Calculated properties

According to DFT-r2SCAN, Ti2NbN4 in P-3m1 has a formation energy from the elements of -1.28 eV/atom.